[PBEsol on rescaled r2SCAN geometries] NbSi₂ (P6₂22, no. 180), unsupported 1.62-nm-thick nanosheet with (10-10) faces, made, 23-layer slab, Si-terminated on both sides, outermost Si–Si interlayer spacing 0.66 Å before relaxation, transport along [1-210] at 300 K (remark: not checked against measurements): G_ball/W (ΔE_F = -0.2 eV) = 5.26 G₀/nm, G_ball/W (ΔE_F = -0.1 eV) = 4.68 G₀/nm, G_ball/W (ΔE_F = +0.1 eV) = 3.99 G₀/nm, G_ball/W (ΔE_F = +0.2 eV) = 4.60 G₀/nm
[PBEsol] Pt (Fm-3m, no. 225), unsupported 1.13-nm-thick nanosheet with (111) faces, made, 5 atomic layers thick, top surface covered by an ordered chlorine overlayer at 7.5 atoms nm⁻², T = 300 K, current ∥ [10-1] (remark: not checked against measurements; the adsorbed atoms are so close that they probably repel and overlap): G_ball/W (ΔE_F = -0.2 eV) = 21.8 G₀/nm, G_ball/W (ΔE_F = -0.1 eV) = 22.3 G₀/nm, G_ball/W (ΔE_F = +0.1 eV) = 17.6 G₀/nm, G_ball/W (ΔE_F = +0.2 eV) = 15.1 G₀/nm
[r²SCAN] NbAs (I4₁md, no. 109), unsupported 2.95-nm-thick nanosheet with (001) faces, made, 20-atomic-layer asymmetric slab, ordered F adsorption on the Nb-terminated top side at 8.3 × 10¹⁴ atoms/cm², 300 K, conduction along the low-conductance in-plane <100> axis (remark: not checked against measurements): Sharvin conductance per unit width = 5.16 G₀/nm, ballistic Landauer conductance per cross-sectional area G/A = 0.136 ×10¹⁵ S/m², Sharvin conductance per unit area relative to the bulk value = 2.69, conductivity relative to bulk at the same constant relaxation time = 1.80
[PBEsol on rescaled r2SCAN geometries] CuAl₂ (I4/mcm, no. 140), unsupported 0.75-nm-thick nanosheet with (101) faces, made, atomic layers: 12, termination: Al on Cu (both surfaces), as-cut outer layer spacing: 0.34 Å, adsorbate: Cl (ordered, top surface), coverage: 4.3 atoms/nm², temperature: 300 K, current direction: [1-1-1] (remark: not checked against measurements): G_ball/W (ΔE_F = -0.2 eV) = 4.71 G₀/nm, G_ball/W (ΔE_F = -0.1 eV) = 4.99 G₀/nm, G_ball/W (ΔE_F = +0.1 eV) = 5.28 G₀/nm, G_ball/W (ΔE_F = +0.2 eV) = 4.33 G₀/nm
[PBEsol on rescaled r2SCAN geometries] W₂N (I4₁/amd, no. 141), unsupported 0.79-nm-thick nanosheet with (001) faces, made, 12 atomic layers, both faces W-terminated and cut 0.14 Å above the next N layer, T = 300 K, current along the less conductive in-plane <100> axis (remark: not checked against measurements): G_ball/W (ΔE_F = -0.2 eV) = 6.59 G₀/nm, G_ball/W (ΔE_F = -0.1 eV) = 6.56 G₀/nm, G_ball/W (ΔE_F = +0.1 eV) = 4.64 G₀/nm, G_ball/W (ΔE_F = +0.2 eV) = 5.18 G₀/nm
[PBEsol on rescaled r2SCAN geometries] Pt₂Si (I4/mmm, no. 139), unsupported 1.43-nm-thick nanosheet with (112) faces, made, 7-layer slab at 300 K, current in the [11-1] direction (remark: not checked against measurements): Sharvin conductance per unit width = 11.0 G₀/nm, ballistic Landauer conductance per cross-sectional area G/A = 0.598 ×10¹⁵ S/m², Sharvin conductance per unit area relative to the bulk value = 0.736, conductivity relative to bulk at the same constant relaxation time = 0.562
[PBEsol on rescaled r2SCAN geometries] Al3Hf (I4/mmm), free-standing 1.88 nm thick (101) film, D022 structure, 21 atomic layers, both faces Al-terminated and cut 0.90 Å above the next Al layer, 300 K, current along [1-1-1] (remark: not checked against measurements; partly reconstructed from the ideal cut): G_ball/W (ΔE_F = -0.2 eV) = 10.7 G₀/nm, G_ball/W (ΔE_F = -0.1 eV) = 10.1 G₀/nm, G_ball/W (ΔE_F = +0.1 eV) = 8.24 G₀/nm, G_ball/W (ΔE_F = +0.2 eV) = 7.55 G₀/nm
[r²SCAN] PtAl₂ (Fm-3m, no. 225), unsupported 1.88-nm-thick nanosheet with (110) faces, made, 9-layer slab at 300 K, current in the [1-10] direction (remark: not checked against measurements): Sharvin conductance per unit width = 16.0 G₀/nm, ballistic Landauer conductance per cross-sectional area G/A = 0.659 ×10¹⁵ S/m², Sharvin conductance per unit area relative to the bulk value = 0.740, conductivity relative to bulk at the same constant relaxation time = 0.570
[r²SCAN] Ti (P6₃/mmc, no. 194), unsupported 0.45-nm-thick nanosheet with (10-11) faces, made, 4 atomic planes, top and bottom Ti-terminated and truncated 0.37 Å above the next plane, [11-2-3] transport at 300 K (remark: not checked against measurements; magnetic here, unlike the bulk, perhaps spuriously; very sensitive to the Fermi level): G_ball/W (ΔE_F = -0.2 eV) = 1.87 G₀/nm, G_ball/W (ΔE_F = -0.1 eV) = 0.979 G₀/nm, G_ball/W (ΔE_F = +0.1 eV) = 1.18 G₀/nm, G_ball/W (ΔE_F = +0.2 eV) = 3.26 G₀/nm
[RPBE on rescaled r2SCAN geometries] PdSi (Pnma, no. 62), unsupported 0.86-nm-thick nanosheet with (010) faces, made, 5-layer slab at 300 K, current in the [001] direction (remark: not checked against measurements): Sharvin conductance per unit width = 3.97 G₀/nm, ballistic Landauer conductance per cross-sectional area G/A = 0.353 ×10¹⁵ S/m², Sharvin conductance per unit area relative to the bulk value = 0.799, conductivity relative to bulk at the same constant relaxation time = 0.427
[r²SCAN] TaN (Fm-3m, no. 225), unsupported 3.08-nm-thick nanosheet with (100) faces, made, 14-layer slab at 300 K, current in the [011] direction (remark: not checked against measurements; partly reconstructed from the ideal cut): Sharvin conductance per unit width = 58.9 G₀/nm, ballistic Landauer conductance per cross-sectional area G/A = 1.48 ×10¹⁵ S/m², Sharvin conductance per unit area relative to the bulk value = 0.900, conductivity relative to bulk at the same constant relaxation time = 0.760
[PBEsol on rescaled r2SCAN geometries] MoP (P-6m2, no. 187), unsupported 0.65-nm-thick nanosheet with (11-20) faces, made, 4 atomic layers thick, top surface covered by an ordered hydrogen overlayer at 5.6 atoms nm⁻², T = 300 K, current ∥ [1-100] (remark: not checked against measurements; functionals differ widely on its moments): Sharvin conductance per unit width = 3.33 G₀/nm, ballistic Landauer conductance per cross-sectional area G/A = 0.401 ×10¹⁵ S/m², Sharvin conductance per unit area relative to the bulk value = 0.647, conductivity relative to bulk at the same constant relaxation time = 0.223, relative contribution of the majority spin channel to the total ballistic conductance = 50 %, fraction of the adsorbate-free film's ballistic conductance along the same lattice direction = 1.03
[PBEsol + non-self-consistent spin-orbit coupling on rescaled r2SCAN geometries] TaSi₂ (P6₂22, no. 180), unsupported 1.75-nm-thick nanosheet with (0001) faces, made, 8-layer slab at 300 K, current in the [10-10] direction (remark: not checked against measurements): Sharvin conductance per unit width = 9.66 G₀/nm, ballistic Landauer conductance per cross-sectional area G/A = 0.429 ×10¹⁵ S/m², Sharvin conductance per unit area relative to the bulk value = 1.19, conductivity relative to bulk at the same constant relaxation time = 0.793
[PBEsol + non-self-consistent spin-orbit coupling on rescaled r2SCAN geometries] ZrSi₂ (Cmcm, no. 63), unsupported 3.96-nm-thick nanosheet with (010) faces, made, 26-atomic-layer slab, both surfaces Si-terminated, unrelaxed spacing of 2.14 Å to the subsurface Zr layer, T = 300 K, transport along [001] (remark: not checked against measurements): Sharvin conductance per unit width = 19.3 G₀/nm, ballistic Landauer conductance per cross-sectional area G/A = 0.380 ×10¹⁵ S/m², Sharvin conductance per unit area relative to the bulk value = 1.01, conductivity relative to bulk at the same constant relaxation time = 0.890
[PBEsol on rescaled r2SCAN geometries] AuAl₂ (Fm-3m, no. 225), unsupported 2.97-nm-thick nanosheet with (110) faces, made, 14-layer slab at 300 K, current in the [001] direction (remark: not checked against measurements): Sharvin conductance per unit width = 23.7 G₀/nm, ballistic Landauer conductance per cross-sectional area G/A = 0.617 ×10¹⁵ S/m², Sharvin conductance per unit area relative to the bulk value = 0.831, conductivity relative to bulk at the same constant relaxation time = 0.601
[r²SCAN] W (Im-3m), free-standing 1.12 nm thick (110) film, 5 atomic layers, with 7 F atoms/nm² adsorbed in an ordered layer on the top face, 300 K, current along [1-1-1] (remark: not checked against measurements): G_ball/W (ΔE_F = -0.2 eV) = 13.2 G₀/nm, G_ball/W (ΔE_F = -0.1 eV) = 13.0 G₀/nm, G_ball/W (ΔE_F = +0.1 eV) = 14.3 G₀/nm, G_ball/W (ΔE_F = +0.2 eV) = 14.7 G₀/nm